First-principles data

According to ωB97M-V//r2SCAN+rVV10, the etch step (*NH)(*O)2SiF + HCl(g) → (*O)2SiClF···*NH2 (HCl adding across the Si-N back bond; NH in place of one of the site's O neighbours) on silanol-terminated alpha-cristobalite SiO2 (101) surface, 4.9 OH nm⁻², all single silanols (periodic surface cell, 1.63 nm² in area) (remark: r2SCAN+rVV10 missed its lab check on barriers) has an activation energy E_a, referenced to the adsorbed state of 0.75 eV, an energy of the TS referenced to the separated reactants of 0.44 eV and a reverse barrier of 0.10 eV.